DFT results

We ran r²SCAN+rVV10 on RbNaTaBr6 (space group P-31c) and found that its electric field gradient V_zz at Rb is -1.31 ×10²¹ V/m², its EFG asymmetry parameter η at the Rb site is 0.52, its absolute value of eQV_zz/h at the rubidium nucleus is 4.24 MHz, its highest zero-field quadrupole resonance frequency of the Rb nuclei is 2.22 MHz, its electric field gradient V_zz at Na is 0.24 ×10²¹ V/m² and its EFG asymmetry parameter η at the Na site is 0.24.